DFT results

| Compound | Symmetry | Theory | Result |
|---|---|---|---|
| La2Ni3RuSb4 | P-4m2 | r²SCAN | Ru local moment 0.62 μ_B |
| V$_{4}$MoRu | P4/mmm | r²SCAN | DOS(E$_{F}$) 0.46 per eV per atom |
| Mg$_{2}$Ni$_{2}$In$_{3}$ | C2/m | r²SCAN | elastic modulus c$_{11}$ 118 GPa; elastic modulus c$_{12}$ 50.5 GPa; elastic modulus c$_{13}$ 49.8 GPa; elastic modulus c$_{22}$ 121 GPa; elastic modulus c$_{23}$ 68.8 GPa; elastic modulus c$_{33}$ 140 GPa |
| Ca2Pd3CuAl4 | P-4m2 | r²SCAN | absorption cross section per unit volume of a small sphere in water from 400 to 700 nm 34 μm²/μm³; absorption cross section per unit volume of a small sphere in water from 700 to 1350 nm 2.7 μm²/μm³ |
| H$_{3}$PO$_{4}$ | P2$_{1}$/c | r2SCAN+rVV10 | m$_{h}$* along [101] 2.4 mₑ; b-axis hole mass m$_{h}$,b 6.8 mₑ; effective hole mass along a direction 23° from the a axis 9.3 mₑ |
| stumpflite (PtSb) | - | r²SCAN | DOS(E$_{F}$) 0.45 per eV per atom |
| NiCoTe$_{4}$ | P2/m | r2SCAN+rVV10 | imaginary part of the dielectric constant due to interband transitions at 3 eV 11; imaginary part of the dielectric constant due to interband transitions at 5 eV 6.6 |
| Ca$_{3}$Pt$_{7}$Ga$_{2}$ | R-3m | r²SCAN | resistivity × MFP, worst axis 29.1 ×10⁻¹⁶ Ω m² |